formula & symmetry & system & method & remark & result \\
\hline
monoclinic Zn3P2O8 & C2/c & temperature: 300 & Boltzmann equation in PET-MAD, on a structure that the potential relaxed and DFT didn't & - & share of the lattice thermal conductivity that is tunnelling between modes at 300 K by the Boltzmann equation in a learned potential 17.08 %; share of the heat-carrying phonons' scattering that is by four-phonon collisions at 300 K by the Boltzmann equation in a learned potential 27.8 %; free path beyond which half of the heat is carried at 300 K by the Boltzmann equation in a learned potential 11.9 nm; lattice thermal conductivity along a at 300 K by the Boltzmann equation in a learned potential 2.06 W/(m K); lattice thermal conductivity along b at 300 K by the Boltzmann equation in a learned potential 2.08 W/(m K); lattice thermal conductivity along c at 300 K by the Boltzmann equation in a learned potential 1.53 W/(m K) \\
trigonal InGe2S & P-3m1 & - & r2SCAN+rVV10 & - & formation energy -0.34 eV/atom \\
CaSc4B4ON2 & P3m1 & - & r2SCAN & - & volume 11.1 Å³/atom \\
Cu5Sn & F-43m & - & r2SCAN & - & magnetic moment 0.00 μB/atom \\
Bi6PoTe2 & P-3m1 & - & r2SCAN+D4 & - & bulk modulus 32 GPa \\
Ta2GaC MAX phase & P63/mmc & - & r2SCAN & - & root-mean-square Fermi velocity 5.92 10⁵ m/s; plasma frequency along a 5.76 eV; plasma frequency along b 5.76 eV; plasma frequency along c 2.81 eV \\
(101) orthorhombic Zn3CdMg2Sr3Sb6 surface & Pnma & - & r2SCAN & perhaps lowered by a distortion & surface energy 0.51 J/m2 \\
rhombohedral MnGeTe2 & R-3m & - & r2SCAN & - & magnetic moment 0.00 μB/atom \\
hexagonal Ti6Si2B & P-62m & spin-orbit: if heavy & linear response in r2SCAN & - & electron-phonon coupling λ 0.20 \\
PbTbF5 & P3m1 & (0001) surface & r2SCAN & may be polar & surface energy 1.67 J/m2 \\
trigonal Ni2SiO6 & P-31m & - & r2SCAN+U+rVV10 & - & density 5.52 g/cm³; energy above competing phases 310 meV/atom \\
AcHO & Pnma & - & r2SCAN & - & magnetic moment 0.00 μB/atom \\
monoclinic ThAl2Ba3O8 & P2_1 & - & r2SCAN & - & magnetic moment 0.00 μB/atom \\
(20-23) hexagonal Zn2Nb surface & P6_3/mmc & - & r2SCAN & - & surface energy 2.21 J/m2 \\
(210) cubic CdCaCs2F6 surface & Fm-3m & - & r2SCAN & - & surface energy 0.62 J/m2 \\
(100) tetragonal TiGaAcSrO6 surface & P4/nmm & - & r2SCAN & - & surface energy 1.40 J/m2 \\